{"compound": "V_O near the a-SiO2/a-InGaZnO4 interface", "system": "layer: amorphous SiO2, distance from interface 1: 3.2 Å, bonded atoms: 2 Si", "method": "DFT (r2SCAN)", "remark": "one site in one model; shallow levels aren't counted; includes a wider rearrangement of the stack", "stable defect charge from VBM to CBM of amorphous InGaZnO4 [e]": 2}
{"compound": "Ga-site Al with added H close to the a-Al2O3/a-InGaZnO4 interface", "system": "a-InGaZnO4 side of interface 1, d = 0.4 Å", "method": "DFT (r2SCAN)", "remark": "one site in one model; shallow levels aren't counted", "stable defect charge from VBM to CBM of amorphous InGaZnO4 [e]": 1}